Computed values

When face-centered cubic sodium is calculated with DFT (r2SCAN), the net magnetic moment μ is 0.0 Bohr magnetons per atom.
When Ru4AlSi3 (I4/mmm) is calculated with DFT (r2SCAN), the net magnetic moment μ is 0.0 Bohr magnetons per atom.